Computed values

| compound | symmetry | case | experiment | theory | remark | computed energy gap [eV] |
|---|---|---|---|---|---|---|
| scheelite strontium tungstate | - | - | - | DFT (PBE) | - | 4.37 |
| CuInHf2O6 | P4/mmm, #123 | - | - | DFT-LDA | - | 0.00 |
| TaNbCN | P3m1, #156 | biaxially strained by -3.6% in the (10-10) plane, cell otherwise fixed | - | DFT (PBEsol) | - | 0.00 |
| B6Sb | R-3m | - | - | HSE06@PBE | - | 2.81 |
| RuZrMo4N6 | P3m1, #156 | - | - | DFT (PBEsol) | - | 0.00 |
| alpha-germanium selenide | - | - | band gap = 1.16 eV (orthorhombic) | DFT-LDA | - | 0.20 |
| Li2TaSbO6 | R3 | at 3 GPa | - | HSE06@PBE | - | 4.86 |
| Pb2Ti2P3Cl3 | P-6m2, #187 | - | - | r2SCAN+SOC | - | 0.00 |
| Co2Pd3Si10 | I4/mmm, #139 | under biaxial strain of -1.6% in the (001) plane | - | r2SCAN meta-GGA | - | 0.00 |
| perovskite cesium cadmium fluoride | - | biaxially strained by -2.4% in the (001) plane, cell otherwise fixed | - | HSE06 hybrid DFT | - | 5.47 |
| Sb2Se2Te | R-3m | +3% biaxial strain in the (0001) plane, other dimensions held | - | r2SCAN+D4 | - | 0.38 |
| BaSc2SnO6 | R32, #155 | 16 GPa | - | DFT (PBEsol) | - | 1.30 |
| K2SbNbO6 | P4/mmm, #123 | 20 GPa | - | HSE06@PBE | - | 3.52 |
| YIn2N3 | Immm, #71 | - | - | rSCAN | - | 0.74 |
| CdSn2ZnO4 | P4mm, #99 | 3 GPa | - | HSE06@PBE | - | 1.63 |
| HfZrGe2O8 | C2/m, #12 | - | - | HSE06@PBE | - | 3.14 |
| AgPd2Ge | Fm-3m, #225 | in the LiPd2Ge lattice | - | DFT (PBEsol) | - | 0.00 |
| MgZnGeO4 | I212121, #24 | uniaxially strained by +2.4% along [010], zero transverse strain | - | HSE06@PBE | - | 4.13 |
| Ba2TiSnO6 | P4/mmm, #123 | under biaxial strain of +0.8% in the (001) plane | - | optB88-vdW | - | 2.14 |
| manganese(II) chloride (MnCl2) | C2/m, #12 | biaxially strained by -3% in the (001) plane, cell otherwise fixed | - | HSE06 hybrid DFT | - | 4.60 |
| B2CSe | P3m1, #156 | in the B2CS lattice | - | DFT (PBE) | doubtful: the gap is so narrow that the bands may be crossed or inverted | 0.02 |
| Li2VNbO6 | Amm2, #38 | in the Li2TaNbO6 lattice | - | DFT (PBE) | - | 2.16 |
| Ta3NbO10 | Pmm2, #25 | +4.5% [001] uniaxial strain | - | HSE06@PBE | - | 3.86 |
| WMo3S6Se2 | Pm, #6 | +1% [010] uniaxial strain | - | GLLB-SC | - | 1.26 |
| CsRbGeI6 | F-43m, #216 | in the CsRbSnI6 lattice | - | DFT (PBE) | - | 0.00 |
| Sn2Mo2N5F5 | Pm, #6 | +2.25% [001]/[010] shear strain | - | DFT (PBEsol) | doubtful: the cells may differ in a second way, such as a distortion that only some of them made, so their differences needn't come from the stated change | 0.57 |
| Zn3S2Se | P3m1, #156 | under biaxial strain of +1.5% in the (0001) plane | - | HSE06@PBE | - | 2.47 |
| PdTa2P3F3 | Cm, #8 | - | - | r2SCAN+rVV10 | - | 0.35 |
| tellurium-I | - | under biaxial strain of +1% in the (0001) plane | unstrained Te (P3121): band gap = 0.33 eV (0 K) | HSE06 hybrid DFT | doubtful: the step to a band edge, which was taken from another method's bands, may not hold here | 0.42 |
| Al3V3N8 | P-6, #174 | +0.75% [1-100]/[0001] shear strain | - | DFT-LDA | - | 0.00 |
| h-boron nitride | - | +0.8% [1-100] uniaxial strain | unstrained BN (hexagonal, P63/mmc): band gap = 6.4 eV (approximate) | rev-vdW-DF2 | - | 3.46 |
| wurtzite zinc selenide | P63mc, #186 | - | band gap = 2.8 eV (wurtzite, 300 K, direct) | DFT (PBE) | - | 1.18 |